Calculated properties

When HfInTiZn (P4mm) is calculated with DFT-HSE06, the mean density of states in a window of roughly ±0.2 eV centred on EF is 0.794 states/eV per atom and the Fermi-surface average of vF is 3.095 10⁵ m/s.
We ran PBEsol+DMFT on Al4CuRh (R-3m) and found that its maximum long-time d-shell magnetic moment in the paramagnetic phase is 0.000 μB, its max. d-shell μ_inst is 1.053 μB and its mass enhancement factor is 1.014.